First-principles data

Calculations on monoclinic Hg2O (No. 15) with DFT (r2SCAN) yield a magnetic moment per atom of 0.00 Bohr magnetons per atom.
Calculations on CuThNTe (P4/nmm) with DFT (r2SCAN) yield a ΔE_f of -1.31 eV per atom.
Calculations on orthorhombic YNbB4 (No. 55) with DFT (r2SCAN) yield an average volume per atom of 11.0 Å3/atom.
Calculations on Cu3VTe3Se (R3m) with DFT (r2SCAN) yield a static dielectric constant ε_0 of 10.2.